DFT results

Calculations on an Au dopant on a Pt site (Au_Pt) in Mg2PtPd intermetallic (Cmmm) (1 in 8) with PET-OMat-S (machine-learned potential) yield an energy of substitution of 0.66 eV.
With r2SCAN, we obtain for a P dopant on a Te site (P_Te) in tetragonal indium(II) telluride (1 in 16) an energy of substitution of 1.25 eV.
Calculations on Bi substituting for Sb in RhZnSb (F-43m) (1 in 8) with HSE06 yield an energy of substitution of 0.67 eV.
Calculations on a Sn dopant on a Sb site (Sn_Sb) in Ti4C2SbP (P-6m2) (1 in 4) with vdW-DF3-opt1 (remark: doubtful: it includes the strain energy of another functional's geometry) yield an energy of substitution of -0.28 eV.
Calculations on a Ru dopant on a Te site (Ru_Te) in paratellurite (tellurium(IV) oxide) (1 in 8) with r2SCAN yield an energy of substitution of 1.47 eV.
With HSE06, we obtain for a Be dopant on an O site (Be_O) in CaC2-type barium dioxide (1 in 32) (remark: doubtful: it includes the strain energy of another functional's geometry) an energy of substitution of 2.78 eV.
Calculations on a Mg dopant on a Hf site (Mg_Hf) (4-fold site) in hafnium germanide (Hf3Ge2) (P4/mbm) (1 in 18) with r2SCAN yield an energy of substitution of 1.01 eV.
With r2SCAN, we obtain for an As dopant on a Te site (As_Te) in Hg4S2SeTe (I-42m) (1 in 4) an energy of substitution of 1.02 eV.
Calculations on an I dopant on a Br site (I_Br) (4-fold site) in rubidium copper bromide (RbCu2Br3) (Cmcm) (1 in 12) with PET-OMat-S (machine-learned potential) yield an energy of substitution of 0.36 eV.
Calculations on Ga substituting for Sn (next to 4 Hf, 4 Nb and 1 Zr) in HfZrNb2Sn2 (I4mm) (1 in 10) with PBEsol yield an energy of substitution of -0.15 eV.
With SevenNet-l3i5 (machine-learned potential), we obtain for a Li dopant on a Zn site (Li_Zn) in B2 YZn (Pm-3m) (1 in 16) an energy of substitution of 0.80 eV.
With PBEsol, we obtain for a Ni dopant on a Cu site (Ni_Cu) in copper mercury gallium telluride (CuHg2GaTe4) (I-42m) (1 in 4) (remark: doubtful) an energy of substitution of 0.39 eV.
Calculations on a Fe dopant on a Ni site (Fe_Ni) (site 1 of 5) in MoMnNi14 intermetallic (P4/mmm) (1 in 28) with r2SCAN yield an energy of substitution of -0.69 eV.
With HSE06, we obtain for N substituting for C (next to 6 Ti) in Ta2Ti3C5 (R-3m) (1 in 20) an energy of substitution of -1.80 eV.
With SOGGA, we obtain for Sb substituting for Te (site 6 of 8) in Cd3Zn5Te8 (Cm) (1 in 24) (remark: doubtful: it includes the strain energy of another functional's geometry) an energy of substitution of 1.44 eV.
With PET-OMat-S (machine-learned potential), we obtain for an As dopant on a Si site (As_Si) in titanium iron aluminum silicide (Ti3FeAl3Si2) (P31m) (1 in 6) an energy of substitution of 0.05 eV.
Calculations on a Li dopant on a Ca site (Li_Ca) in calcium copper oxide (CaCu2O3) (Pmmn) (1 in 8) with vdW-DF (remark: doubtful: it includes the strain energy of another functional's geometry) yield an energy of substitution of 3.27 eV.
With PBEsol+D3, we obtain for a Zn dopant on a Hg site (Zn_Hg) in wurtz-stannite Cu2HgSiS4 (1 in 4) an energy of substitution of -0.84 eV.
Calculations on Cd substituting for Au in SrAuP (P63/mmc) (1 in 8) with r2SCAN yield an energy of substitution of 1.32 eV.
Calculations on a Cl dopant on an O site (Cl_O) in BaMnCO3F2 (P6_3/m) (1 in 18) with PBEsol yield an energy of substitution of 4.83 eV.
Calculations on an In dopant on an Al site (In_Al) in Pd2CuAl4 intermetallic (P4/mmm) (1 in 16) with MACE-MPA-0 (machine-learned potential) yield an energy of substitution of 0.80 eV.
Calculations on a Pd dopant on an Ag site (Pd_Ag) in La2AgCu3 intermetallic (Fmmm) (1 in 6) with r2SCAN+rVV10 (remark: doubtful: it includes the strain energy of another functional's geometry) yield an energy of substitution of -1.14 eV.
Calculations on an Al dopant on a Cd site (Al_Cd) in lead cadmium tin selenide (Pb2CdSnSe4) (P2/m) (1 in 4) with MACE-MPA-0 (machine-learned potential) yield an energy of substitution of -0.11 eV.
With r2SCAN+D3(BJ), we obtain for As substituting for N in AgBC4N4 (P-43m) (1 in 16) an energy of substitution of 2.31 eV.
With rVV10, we obtain for a S dopant on a Te site (S_Te) in antimony telluride iodide (C2/m) (1 in 12) an energy of substitution of -0.35 eV.
With rVV10, we obtain for a Be dopant on an In site (Be_In) (3-fold site) in indium selenide (In3Se4) (R-3m) (1 in 12) (remark: doubtful) an energy of substitution of 0.06 eV.
Calculations on Sb substituting for Hf in Hf2S (P63/mmc) (1 in 16) with PET-OMat-S (machine-learned potential) yield an energy of substitution of 1.34 eV.
With HSE06, we obtain for a Ni dopant on a Co site (Ni_Co) in V6RhCo intermetallic (Pm-3) (1 in 4) an energy of substitution of -0.30 eV.
Calculations on a Si dopant on an Al site (Si_Al) (site 2 of 3) in Sr2AuAg3Al4 intermetallic (C222) (1 in 12) with mBEEF (remark: doubtful: it includes the strain energy of another functional's geometry) yield an energy of substitution of 0.54 eV.
With r2SCAN, we obtain for a Hg dopant on an Al site (Hg_Al) (site 2 of 2) in D022 vanadium trialuminide (1 in 27) an energy of substitution of 1.42 eV.
With r2SCAN, we obtain for a Ga dopant on a Sb site (Ga_Sb) in strontium zinc antimonide (SrZn3Sb3) (R-3) (1 in 12) an energy of substitution of 0.75 eV.
With SevenNet-0 (machine-learned potential), we obtain for a Sb dopant on a W site (Sb_W) (site 1 of 3) in W3MoS5Te3 (P3m1) (1 in 9) (remark: doubtful: it includes the strain energy of another functional's geometry) an energy of substitution of 2.06 eV.